[r2SCAN] Na2 S1 Sn1 Te3 Zn1 [Cm, monoclinic], in the unit cell of Ag2ZnSnSTe3 (remark: without LO-TO splitting): highest optical phonon frequency at Γ = 338 cm^-1